Calculated properties

When undoped MgTe (zincblende, F-43m) is measured, the band gap is 3.4 eV (direct, low temperature). With DFT (LDA), we obtain for bismuth on the tellurium site (site 1 of 3) in magnesium telluride (MgTe) (R3m, #160) (substituted fraction x = 1/21) a calculated largest spacing between adjacent energy levels near the Fermi level of 1.447 eV and a calculated energy gap between occupied and unoccupied states of 0.000 eV. With DFT (LDA), we obtain for a neutral scandium-on-yttrium antisite (site 2 of 2) in Y2Sc4O9 (Cm, #8) (30 atoms/cell) a calculated largest spacing between adjacent energy levels near the Fermi level of 3.503 eV and a calculated energy gap between occupied and unoccupied states of 3.503 eV. Calculations on Co substituting for Ni in Ba3NiO4 (R-3c) (1 in 4) with DFT-HSE06 (remark: doubtful) yield a calculated largest spacing between adjacent energy levels near the Fermi level of 2.764 eV. With DFT-HSE06, we obtain for a neutral indium-on-gallium antisite (site 4 of 4) in In3Ga4P3As4 (R3m, #160) (42 atoms/cell) a calculated largest spacing between adjacent energy levels near the Fermi level of 0.697 eV and a calculated energy gap between occupied and unoccupied states of 0.697 eV. Calculations on tin on the indium site in InPS2Se2 (P1, #1) (substituted fraction x = 1/6) with DFT-r2SCAN yield a calculated largest spacing between adjacent energy levels near the Fermi level of 1.156 eV and a calculated energy gap between occupied and unoccupied states of 0.000 eV. With WC, we obtain for nitrogen on the oxygen site (site 1 of 3) in tribarium tungstate (Ba3WO6) (P21/c, #14) (8.33% N doping) (remark: doubtful) a calculated largest spacing between adjacent energy levels near the Fermi level of 1.319 eV. Calculations on a neutral vanadium vacancy in lithium nitridovanadate (Li7VN4) (P42/nmc, #137) (48 atoms/cell) with DFT-HSE06 yield a calculated largest spacing between adjacent energy levels near the Fermi level of 2.094 eV, a calculated energy gap between occupied and unoccupied states of 0.080 eV, a net μ_spin per cell of 5 μB and a largest atomic spin magnetic moment of 0.932 μB. With r2SCAN+rVV10, we obtain for a neutral interstitial fluorine atom in Bi3SbSe3Te3 (Cm, #8) (30 atoms/cell) (remark: doubtful: the moment doesn't fit the electron count, so bands are partly filled on this k-mesh) a calculated largest spacing between adjacent energy levels near the Fermi level of 0.477 eV and a calculated energy gap between occupied and unoccupied states of 0.000 eV.